formula & symmetry & case & method & remark & result \\
\hline
SeS & P1, No. 1 & +3% biaxial strain parallel to (001) & GLLB-SC & doubtful & average electron effective mass 1.29 m_0 \\
FeTa2TeS5 & Cm & - & rVV10 & - & ΔH$_f$ -0.78 eV per atom \\
AgSrBaP & F$\bar{4}$3m, No. 216 & - & GGA-PBEsol & - & Voigt–Reuss–Hill shear modulus 24.74 GPa; modulus of elasticity (Hill average) 61.94 GPa; single-crystal elastic constant C11 83.33 GPa; single-crystal elastic constant C12 20.69 GPa; single-crystal elastic constant C44 21.12 GPa; median photon energy of the optical transitions 0.977 eV \\
NbKO$_3$ & P4mm, No. 99 & - & r2SCAN0 & - & calculated E$_g$^dir 4.979 eV \\
NiRu$_2$Mo & P4/mmm, No. 123 & uniaxial [100] strain of -0.8% & GGA-PBEsol & - & electronic density of states near the Fermi level (within about 0.2 eV) 0.703 states/eV per atom; Fermi velocity averaged over the Fermi surface 4.419 10⁵ m/s; elastic strain energy 0.947 meV atom⁻¹; tension-positive uniaxial stress -2.656 GPa \\
Bi$_2$SnAgTe$_4$ & P2/m, No. 10 & at p = 8 GPa & r²SCAN & - & electronic density of states near the Fermi level (within about 0.2 eV) 0.377 states/eV per atom \\
GaCoMoC & P$\bar{6}$m2, No. 187 & - & RPA@r2SCAN & - & ΔE relative to P$\bar{3}$m1 24.06 meV atom⁻¹ \\
Al2 S1 Se1 Te1 & #1 & 62% unlike-species pairs, P1 ordering & r2SCAN50 & - & calculated bandgap 4.83 eV \\
V$_2$TaSi$_6$ & C222, No. 21 & - & MACE-MPA-0 (machine-learned potential) & - & ΔH$_f$ -0.47 eV per atom \\
alpha-Fe & - & +3% (110) biaxial strain, out-of-plane dimension fixed & GGA-PBEsol & - & average nearest-neighbor distance 2.436 angstrom; minimum first-shell distance around Fe 2.436 angstrom; maximum first-shell bond length around iron 2.484 angstrom \\
Cd2Zn3Te5 & I-4m2 & - & WC & - & ΔH$_f$ -0.28 eV per atom \\
IrLa$_6$O$_{12}$ & R$\bar{3}$, No. 148 & +3% biaxial strain parallel to (0001) & HSE & - & absorption edge at α = 10 μm⁻¹ 2.719 eV; R(589 nm) 16.64 %; 589 nm refractive index 2.378; imaginary refractive index (589 nm) 0.000; 193 nm refractive index 2.542; imaginary refractive index (193 nm) 0.640 \\
SnSeHBr & R3m, No. 160 & - & rev-vdW-DF2 & - & volume per atom 19.9 Å³/atom \\
CaH$_4$O$_2$Br$_2$ & C2/m, No. 12 & - & MACE-MPA-0 (machine-learned potential) & - & lowest ω$_{opt}$(Γ) (< 0 if imaginary) 33.22 cm-1 \\
C20H12F2N4O4 & C2/c & +1.5% biaxial strain in the (100) plane & DFT-LDA & doubtful & average electron effective mass 8.89 m_0 \\
ordered YGa$_{0.5}$Al$_{0.5}$ & P4/mmm, No. 123 & - & PET-OMat-S (machine-learned potential) & - & Voigt–Reuss–Hill shear modulus 29.16 GPa; modulus of elasticity (Hill average) 76.07 GPa; single-crystal elastic constant C11 77.40 GPa; single-crystal elastic constant C12 58.89 GPa; single-crystal elastic constant C13 58.78 GPa; single-crystal elastic constant C33 75.38 GPa \\